{"compound": "Na2PbZnF8", "space_group": "Cmmm", "method": "r²SCAN", "EFG V_zz (Na) [×10²¹ V/m²]": 0.48, "electric field gradient asymmetry η at the sodium nucleus": 0.15, "absolute value of eQV_zz/h at the sodium nucleus [MHz]": 1.20, "Na NQR frequency ν_NQR (highest line) [MHz]": 0.604, "EFG V_zz (Pb) [×10²¹ V/m²]": 16.9, "electric field gradient asymmetry η at the lead nucleus": 0.13}
{"compound": "SrCoRuP2", "space_group": "I-4m2", "method": "r²SCAN", "EFG V_zz (P) [×10²¹ V/m²]": 1.35, "electric field gradient asymmetry η at the phosphorus nucleus": 0.94}